Formula	Space group	Case	Method	Remark	Result
Si(100)(2×1) with 0.5 ML NH₂ and 0.5 ML H paired on each dimer, with NH₂ confined to one side of the row	-	C atom (in C2H6In; bonded to 3 H and In; one of 2 alike) of the adsorbed product of the step N-H* + InMe3 → N-InMe2* + CH4, coverage 0.85 × 10¹⁴ cm⁻²	r2SCAN on r2SCAN+rVV10 geometries	the product may have lower forms	Bader charge of C (ground state) -0.20 e; Bader charge of C (with the core hole, counting its charge) -1.18 e; adsorbate's gain of Bader electrons with the core hole (which overstates the charge transfer) 0.16
a-SiO₂ with a low mass density	-	reaction Si-O + HCl → Si-Cl + H-O of one molecule with one Si-O bond, product state, one 1.64 Å Si–O bond chosen for a low-energy product, attacked Si bonded to 4 O, leaving O bonded to 2 Si at 134° to the reacting bond	r2SCAN+rVV10	the glass is a bond-switching model	Bader charge of the attacked Si 3.20 e; Bader charge of the leaving O -1.46 e; Bader charge of the molecule's Cl -0.75 e; Bader charge of the transferred H 0.65 e
hydroxylated (001) face of monoclinic-phase HfO₂ bearing 7.6 bridging OH groups per square nanometer	-	surface O atom (bonded to H, O and Hf; accepting an H bond from O; 0.8 Å above the adsorbate-free surface's top heavy atom) beside reacted XeF2 (split into Xe (with no bond to the surface) and 2 × F (on Hf)), coverage 0.95 × 10¹⁴ cm⁻²	HSE06 ΔSCF on r2SCAN+rVV10 geometries	its lab check passed, but had no case like this; other products may be lower; less sure, as electrons probably drifted into a level that the hole pulls down	core-level O 1s binding energy (from the vacuum level of the adsorbate-free surface, calibrated to one measured line) 540.10 eV; core-level O 1s binding-energy shift (relative to the substrate's own line) 4.79 eV
In-doped wurtzite Zn₀.₆₇Mg₀.₃₃O with In on 4.17% of cation sites and charge-compensating vacancies on 2.08% of cation sites	-	0 GPa, Zn₂₉Mg₁₆In₂O₄₈ quasirandom supercell, single configuration	r2SCAN+rVV10	not checked against measurements	static permittivity perpendicular to c (at fixed strain) 7.34; static permittivity along c (at fixed strain) 9.51
single Ti adatom on bare CoSi2(111), ending in a Si-Co-Si trilayer	-	-	RPBE	the same calculation in r2SCAN+rVV10 missed its lab check on metal adatoms	adsorption energy from the free atom (negative if bound) -6.009 eV
gas-phase dissociative ionization e⁻ + Cu(acac)(C2Me2) → Cu(acac) + MeC≡CMe⁺ + 2 e⁻	-	C2Me2: 2-butyne, acac: acetylacetonato	r2SCAN-D4//ωB97X-D3(BJ)	not checked against measurements	thermochemical threshold energy at 0 K 11.02 eV
TiO₂(101)	P4₂/mnm	rutile-type structure, 17.4 Å slab, cut between atomic planes 0.97 Å apart, with O outermost on both sides, reconstructed in a cell of 5.46 × 9.19 Å, for the O atom 0.82 Å below the outermost atom	r2SCAN	may depend on the slab's thickness	Bader charge -1.06 e; shortest O-Ti distance 1.764 Å
Hf₀.₅Zr₀.₅O₂:Ho (12.5 cat%) in the monoclinic P21/c phase with compensating V_O on 3.12% of sites	-	0 GPa, Hf₁₄Zr₁₄Ho₄O₆₂ quasirandom supercell, single configuration	r2SCAN+rVV10	-	effective coordination number of O 3.4; mean bond length of O 2.140 Å